r2SCAN+U+rVV10 run on NiMgBr4 [R-3m] finished: electron mass (in the ab plane) = 2.2 m_e
r2SCAN run on PbUSiO6·H2O [P21/c] finished: electron mass (along b) = 11 m_e
r2SCAN+rVV10 run on rubidium auride oxide [P63/mmc] finished: electron mass (in the ab plane) = 0.58 m_e, electron mass (along c) = 0.83 m_e
r2SCAN+rVV10 run on AlK6P3 [P21/m] finished: electron mass (at 8° from the normal to the bc plane) = 0.25 m_e, electron mass (at 8° from c) = 0.30 m_e, electron mass (along b) = 0.37 m_e
r2SCAN+rVV10 run on ScSeCl [P42/mmc] finished: electron mass (in the ab plane) = 1.1 m_e, electron mass (along c) = 0.33 m_e
r2SCAN run on AlCuSeS [I212121] finished: electron mass (along c) = 0.25 m_e, electron mass (along b) = 0.25 m_e, electron mass (along a) = 0.25 m_e
r2SCAN run on Hf2NaK3O6 [C2/m] finished: electron mass (at 3° from the normal to the bc plane) = 0.88 m_e, electron mass (along b) = 0.91 m_e, electron mass (at 3° from c) = 1.1 m_e
r2SCAN run on In2Ba2Si3O10S [Pca21] finished: electron mass (along b) = 0.38 m_e, electron mass (along a) = 0.51 m_e, electron mass (along c) = 0.54 m_e
r2SCAN+rVV10 run on C13H12N2O2 [Cc] finished: electron mass (along b) = 7.2 m_e
r2SCAN+rVV10 run on Hf3Cu2Tl2Se8 [C2/m] finished: electron mass (along b) = 0.25 m_e, electron mass (at 6° from the normal to the ab plane) = 1.9 m_e, electron mass (at 6° from a) = 3.6 m_e
r2SCAN+rVV10 run on AgTl2LiS4 [I-4] finished: electron mass (in the ab plane) = 0.15 m_e, electron mass (along c) = 0.17 m_e
r2SCAN+U run on SrAgCrF6 [P21/c] finished: electron mass (at 16° from [101]) = 0.95 m_e, electron mass (along b) = 1.0 m_e, electron mass (at 14° from [10−1]) = 1.1 m_e